Simulation summary

α-BaHfP2O8, -0.75% uniaxial strain along [001]
functional: DFT-r2SCAN
ε(0): 12.0

RbBrF2 (#194)
functional: DFT-PBEsol
ε(0): 5.2

LaLuCu2O2Te2 (#99)
functional: DFT-PBEsol
remark: doubtful
ε(0): 21.2

H2As2ZrO6 (P-3)
functional: DFT (LDA)
ε(0): 10.6

Ga3Al2BP6 (#156)
functional: DFT-PBEsol
remark: doubtful
ε(0): 11.8

Rb2K2BeP2 (#160)
functional: DFT-r2SCAN
ε(0): 8.0

Cs2SbO3F (#107)
functional: DFT-r2SCAN
ε(0): 9.6

NaZnAsO4 (I-4), +1% uniaxial strain along [100]
functional: DFT-r2SCAN
ε(0): 7.0

HgBe3S3Se (#160), -2% uniaxial strain along [11-20]
functional: DFT-r2SCAN
ε(0): 10.5

AgAl2AsSe2 (I-4m2)
functional: DFT-PBEsol
remark: doubtful
ε(0): 10.2

SrSnTe2 (#166)
functional: DFT-PBEsol
remark: doubtful
ε(0): 30.9

Ba2CuO2F (#166), -1% biaxial strain in the (0001) plane
functional: DFT-PBEsol
ε(0): 12.2

CdZn2Te3 (#36)
functional: DFT-PBEsol
remark: doubtful
ε(0): 11.3

NiAs-type MgSe (P63/mmc)
functional: DFT-PBEsol
ε(0): 15.5

CsAlH4 (#216)
functional: DFT-r2SCAN
ε(0): 5.5

Mg3NSb (Pm-3m), at 15 GPa
functional: DFT-PBEsol
remark: doubtful
ε(0): 26.4

BaCa5HfO8 (Immm)
functional: DFT-PBEsol
ε(0): 19.6

CaS2 (#140)
functional: DFT-PBEsol
ε(0): 11.3

Rb5AuO2Te (#123)
functional: DFT-PBEsol
ε(0): 8.2

NaLi2BiI6 (#146), +3% biaxial strain in the (0001) plane, other dimensions held
functional: DFT-PBEsol
ε(0): 14.9

RbCd2BO3Cl2 (#155)
functional: r2SCAN+D4
ε(0): 5.7

KLaSe2 (#194)
functional: r2SCAN+D3(BJ)-ATM
ε(0): 11.6

Li2AgPSe3S (Cm)
functional: DFT-r2SCAN
ε(0): 8.3

lithium niobate-type MgTiO3
functional: r2SCAN+D3(BJ)
ε(0): 21.7
measured: MgTiO3 (R-3): static permittivity = 17 (ceramic, at 1 MHz)

Li2PtO3 (#12), +2.25% uniaxial strain along [100]
functional: DFT-r2SCAN
ε(0): 22.1

Li2LaAlO4 (#121), +2.4% biaxial strain in the (110) plane
functional: r2SCAN+D3(BJ)
ε(0): 13.9

LiSrAs (#129)
functional: DFT-PBEsol
remark: doubtful
ε(0): 19.6

Sr3SSe2 (#164), at 1 GPa
functional: r2SCAN+D3(BJ)
ε(0): 9.9

CdHgC4N4S4 (#82)
functional: DFT-r2SCAN
ε(0): 6.7

Cs2LiScCl6 (#225), at 1 GPa
functional: DFT-PBEsol
ε(0): 9.7

Mg3CdS4 (#166), on the lattice of Mg3ZnS4
functional: DFT-r2SCAN
ε(0): 14.0

Ba2GeS4 (#40)
functional: DFT-r2SCAN
ε(0): 11.0